DFT results

tetragonal molybdenum disilicide (I4/mmm), solute Au atoms, chemical-potential range limited by precipitation of the pure elements or by vacancies forming spontaneously, without other compounds as competing phases by optB86b-vdW on r2SCAN geometries (remark: not checked against measurements; may not be converged with the cell's size; this route is in doubt) -> Q$_{int}$ (equilibrium, Mo-rich, from the most stable site) 5.05 eV, Q$_{int}$ (equilibrium, Si-rich, from the most stable site) 4.51 eV